Computed values

According to r²SCAN, K2CaMn2Te4 (space group Cm) has a magnetic moment of 0.0 μB/atom.
At the r²SCAN level, TiTaFeIr (space group F-43m) shows a magnetic moment of 0.4 μB/atom.
At the LDA level, Sr2MnNbO6 (space group Fm-3m) shows a magnetic moment of 0.3 μB/atom.
At the PBEsol+SOC level, TiMn4Mo5 (space group P4/mmm) shows a magnetic moment of 0.4 μB/atom.
At the r²SCAN level, CaReF6 (space group R-3) (-2.4% uniaxial strain along [0001]) (remark: doubtful: it relaxed to a cell whose proportions differ from the given one's by over 8%) shows a magnetic moment of 0.4 μB/atom.
At the r²SCAN level, Fe5Ga2Pb (space group I4/mmm) shows a magnetic moment of 1.5 μB/atom.
According to GGA-PBEsol, AmP (space group R-3m) (remark: not the ground state) has a magnetic moment of 0.0 μB/atom.
At the GGA-PBEsol level, Ti5Ag3 (space group P4/mmm) shows a magnetic moment of 0.1 μB/atom.
According to HSE, Fe2Co3Ge (space group C2/m) has a magnetic moment of 1.9 μB/atom.
At the GGA-PBEsol level, Fe5CoNi (space group Cm) (-3% biaxial strain in the (100) plane) shows a magnetic moment of 2.1 μB/atom.
According to HSE, cubic CaVO3 (cell parameters taken from SrVO3) has a magnetic moment of 0.2 μB/atom.
According to GGA-PBEsol, HfFe6Ir (space group P4/mmm) (cell parameters taken from VFe6Ir) has a magnetic moment of 1.6 μB/atom.
At the r²SCAN level, Cu2CoTiSe4 (space group I-42m) shows a magnetic moment of 0.4 μB/atom.
According to r²SCAN, cubic LaFeO3 (space group Pm-3m) has a magnetic moment of 0.8 μB/atom. Experimentally, LaFeO3 (orthorhombic perovskite, Pnma) has a saturation moment per atom of 0.0088 μB (single crystal, in a saturating field, weak ferromagnetic moment of canted antiferromagnet, bulk).
According to optPBE-vdW, Fe7Ni (space group Pmmm) has a magnetic moment of 2.2 μB/atom.
According to r²SCAN, Fe2Mn (space group Immm) (remark: not the ground state) has a magnetic moment of 3.1 μB/atom.
At the CAM-B3LYP level, MnN2O2 (space group P-3m1) shows a magnetic moment of 0.6 μB/atom.
At the r²SCAN level, UCuGe (space group P-6m2) shows a magnetic moment of 1.0 μB/atom.
At the optB86b-vdW level, Ti3VCrN5 (space group R3m) shows a magnetic moment of 0.2 μB/atom.
At the WC level, SrCr2O5 (space group P21/m) shows a magnetic moment of 0.0 μB/atom.
According to HSE12s, LaCrCl2F4 (space group I4/mmm) ((001) biaxial strain, ε_∥ = +2%, ε_⊥ = 0) has a magnetic moment of 0.4 μB/atom.
At the r²SCAN level, Hf2CuCo3 (space group P63/mmc) shows a magnetic moment of 0.5 μB/atom.
At the LDA+U level, Ag2MnSiS4 (space group I-42m) (parallel spins) shows a magnetic moment of 0.6 μB/atom.
At the MS1 level, PuSn (space group Fm-3m) (remark: not the ground state) shows a magnetic moment of 2.7 μB/atom.
At the HSE level, PtCo3Ga4 (space group R3) (AFM, alternating (0001) planes) shows a magnetic moment of 0.0 μB/atom.
According to r2SCAN+D3(BJ), VSn4Te10 (space group P-3m1) (uniaxial [11-20] strain of -2%) (remark: doubtful: it relaxed to a cell whose proportions differ from the given one's by over 8%) has a magnetic moment of 0.1 μB/atom.
According to HSE, Fe4Pt6CoNi (space group P4/mmm) (external pressure of 4 GPa) has a magnetic moment of 1.5 μB/atom.
At the r²SCAN level, CeAgCd2 (space group Fm-3m) shows a magnetic moment of 0.3 μB/atom.
According to r²SCAN, TiCo (space group Pm-3m) (-1% biaxial strain in the (110) plane) has a magnetic moment of 0.4 μB/atom.
According to GGA-PBEsol, Ti4CrAlN2 (space group P-6m2) has a magnetic moment of 0.3 μB/atom.
According to HSE, Mn2NiMoO6 (space group R3) (remark: doubtful) has a magnetic moment of 0.8 μB/atom.
According to GGA-PBEsol, LiLu2FeO6 (space group R-3) (120° spiral magnetic order) has a magnetic moment of 0.0 μB/atom.